Calculated properties

Formula  Space group  System  Theory  E_surf [J/m^2]
Gd3ScO  Pm-3m  (110) surface, ending in half a plane of GdScO over 2 Gd  DFT-r2SCAN  1.14
(110)-oriented C15 Laves phase Ir₂Ce surface  -  outermost layer half a layer of Ir, subsurface CeIr  DFT-r2SCAN  1.84
(001)-oriented Sn₂La₄O surface  I4/mmm, #139  outermost layer La, subsurface Sn  DFT-r2SCAN  0.50
NdNi2As2  I4/mmm  (103) surface, ending in Ni over As  DFT-r2SCAN  0.72
(011)-oriented La₅N₄F surface  Immm, #71  outermost layer half a layer of F, subsurface La  DFT-r2SCAN  0.67
(211)-oriented ZnMg₂N₂ surface  I4/mmm, #139  outermost layer Mg, subsurface N  DFT-r2SCAN  1.00
MoN₂ (molybdenum dinitride)  P6₃/mmc, #194  (0001) surface plane, outermost layer N, subsurface Mo  DFT-r2SCAN  2.13
(10-10)-oriented Al₇C₃N₃ surface  P6₃mc, #186  outermost layer Al₄CN₂, subsurface Al₆C₄N₂  DFT-r2SCAN  1.56
(201)-oriented HfCa₂S₄ surface  Cmmm, #65  outermost layer S, subsurface Ca₂HfS₂  DFT-r2SCAN  0.45
Lu2In  P63/mmc  (10-10) surface, ending in half a plane of Lu over LuIn  DFT-r2SCAN  1.19
(11-1)-oriented TiGeSi surface  C2/c, #15  outermost layer Ge, subsurface Si  DFT-r2SCAN  1.34
(001)-oriented Ru₂LaAs₂ surface  I4/mmm, #139  outermost layer half a layer of La, subsurface As  DFT-r2SCAN  0.83
La3Si3Cl2  C2/m  (51-2) surface, ending in Cl (out of SiCl) over Si (out of SiCl) and La2Si2Cl  r2SCAN+rVV10  0.91
Na2O2·8H2O  C2/c  (100) surface, ending in H over O  r2SCAN+rVV10  0.39
(001)-oriented Rh₁₄Sr₅B₁₀ surface  Fmmm, #69  outermost layer half a layer of Rh, subsurface Sr  DFT-r2SCAN  1.90
(100)-oriented GaCoPr surface  Pnma, #62  outermost layer Pr, subsurface Co  DFT-r2SCAN  1.35
(11-1)-oriented NbCa₂N₃ surface  C2/c, #15  outermost layer half a layer of Ca₂N₂, subsurface CaNb  DFT-r2SCAN  1.09
Bi3In5S12  C2/m  (10-1) surface, ending in S over S and In  DFT-r2SCAN  0.39
GaTaO₄ (gallium tantalate)  C2/m, #12  (001) surface plane, outermost layer O, subsurface O and GaO  DFT-r2SCAN  0.56
C14H18Cu2N2O14  P-1  (1-10) surface, ending in O (out of CO) over H (out of 3 H), half a plane of H, half a plane of O, half a plane of C, half a plane of O, half a plane of H, 2 H (out of 3 H), CO, C (out of CO) and C2H2  r2SCAN+rVV10  0.36
(010)-oriented Al₂KBr₇ surface  P2₁/c, #14  outermost layer 2 Br, subsurface KBr₂  r2SCAN+rVV10  0.10
(011)-oriented Al₂Ca₃Si₂ surface  Immm, #71  outermost layer half a layer of Ca, subsurface Ca and Si  DFT-r2SCAN  0.99
(100)-oriented B2 InNi surface  -  outermost layer half a layer of In, subsurface Ni  DFT-r2SCAN  1.56
(112)-oriented Mo₂PrTlO₈ surface  P4/nnc, #126  outermost layer O, subsurface O  DFT-r2SCAN  0.44